{"formula": "ScGa2AlO6", "sg": "R3", "xc": "PBE", "calculated largest spacing between adjacent energy levels near the Fermi level [eV]": 3.950, "calculated energy separation between the highest filled and lowest empty states [eV]": 3.950}
{"formula": "HfTaTe4", "sg": "P2/m", "case": "two-dimensional (2D) nanosheet, 1-layer", "xc": "LDA", "remark": "doubtful: it includes the strain energy of another functional's geometry", "ΔEf [eV/atom]": -0.47}
{"formula": "dialuminum trisulfide (Al2S3)", "sg": "R-3c", "xc": "PBEsol", "volume [Å^3/atom]": 17.1}
{"formula": "LiYNCl", "sg": "R3m", "case": "(11-20) surface, 7.0 Å film", "xc": "PBE", "E_surf [J/m^2]": 0.94}
{"formula": "1T-hafnium(IV) sulfide", "sg": "P-3m1", "case": "two-dimensional (2D) nanosheet, 3-layer slab", "xc": "PBE+D3(BJ)", "cleavage energy [J/m^2]": 0.41}
{"formula": "ordered Nb3Al0.5Ga0.5", "sg": "Pm-3", "case": "neutral aluminum-on-gallium antisite, 32-atom supercell", "xc": "r2SCAN", "average outward breathing displacement of the defect's nearest neighbours [Å]": 0.002, "maximum atomic displacement in the host lattice [Å]": 0.003}
{"formula": "WSSe", "case": "neutral selenium-on-sulfur antisite in a sheet, 36-atom supercell", "xc": "PBEsol", "remark": "doubtful", "electron affinity χ [eV]": 4.08}
{"formula": "tetragonal spinel manganomanganic oxide", "case": "substitutional cadmium impurity at the manganese site (site 1 of 2), 1 out of 12", "xc": "PBE", "remark": "not the ground state", "ΔE_sub [eV]": 0.70}
{"formula": "face-centered cubic elemental ruthenium", "xc": "PBE", "DOS within ~0.2 eV of EF [states/eV per atom]": 1.113, "average Fermi velocity [10⁵ m/s]": 6.641}
{"formula": "CdSbSe3", "sg": "C2/m", "case": "two-dimensional (2D) nanosheet, 2-layer slab", "xc": "PBE+D4", "remark": "doubtful: the cells may differ in a second way, such as a distortion that only some of them made, so their differences needn't come from the stated change", "E_vac − E_VBM [eV]": 5.78}
{"formula": "ZnGeN2", "sg": "R3m", "case": "(11-20) surface, 6.4 Å film", "xc": "PET-MAD-S 1.6 (machine-learned potential)", "E_surf [J/m^2]": 1.37}
{"formula": "1T-titanium(IV) selenide", "xc": "LDA", "DOS within ~0.2 eV of EF [states/eV per atom]": 0.326, "average Fermi velocity [10⁵ m/s]": 4.258}
{"formula": "FePtNi2", "sg": "Pmmm", "case": "(110) surface plane, thickness t = 6.3 Å", "xc": "PBEsol", "average distance from each atom to its closest neighbor [Å]": 2.489, "film thickness t from the outermost nuclear positions [Å]": 4.256, "min. internuclear distance [Å]": 2.455}
{"formula": "dhcp palladium", "xc": "r2SCAN", "DOS within ~0.2 eV of EF [states/eV per atom]": 2.063, "average Fermi velocity [10⁵ m/s]": 2.370}
{"formula": "InTaS2Se2", "sg": "P2_1/c", "case": "(001) surface plane, thickness t = 12.7 Å", "xc": "rev-vdW-DF2", "E_vac − E_VBM [eV]": 5.93}
{"formula": "La3LuO6", "sg": "Cm", "xc": "LDA", "remark": "doubtful", "hole conductivity effective mass (directional harmonic mean) [mₑ]": 2.786}
{"formula": "PdNiGe2", "sg": "Pmn2_1", "case": "(100) surface plane, thickness t = 7.0 Å", "xc": "PBE", "remark": "doubtful: it includes the strain energy of another functional's geometry", "E_surf [J/m^2]": 1.21}
{"formula": "TiNbS4", "sg": "Cmmm", "xc": "PBE", "electronic DOS g(EF) [states/eV per atom]": 0.517}
{"formula": "NbMoS3Se", "sg": "P3m1", "case": "substitutional phosphorus impurity at the sulfur site (site 1 of 3), 1 out of 12", "xc": "r²SCAN+D3(BJ)", "remark": "doubtful: the cells may differ in a second way, such as a distortion that only some of them made, so their differences needn't come from the stated change", "DOS within ~0.4 eV of EF [states/eV per atom]": 0.407}
{"formula": "Cs2InAlBrCl5", "sg": "I4mm", "xc": "SevenNet-0+D3(BJ) (machine-learned potential)", "highest phonon frequency at q = 0 for the cell used in the calculation [1/cm]": 344.3, "enthalpy of mixing ΔH_mix from the Fm-3m end members Cs2InAlBr6 and Cs2InAlCl6 [meV/atom]": 0.336}
{"formula": "La2HfTiO7", "sg": "Imma", "xc": "PBEsol", "volume [Å^3/atom]": 13.3}
{"formula": "Ir", "sg": "Cmcm", "xc": "LDA", "DOS within ~0.4 eV of EF [states/eV per atom]": 1.234}
{"formula": "GaAl2AsSb2", "sg": "P3m1", "case": "(11-20) surface, 4.3 Å film", "xc": "PBE", "E_vac − E_VBM [eV]": 5.16}
{"formula": "ScNb", "sg": "P-6m2", "case": "(11-20) surface plane, thickness t = 6.1 Å", "xc": "PBEsol+SOC", "DOS within ~0.2 eV of EF [states/eV per atom]": 1.541}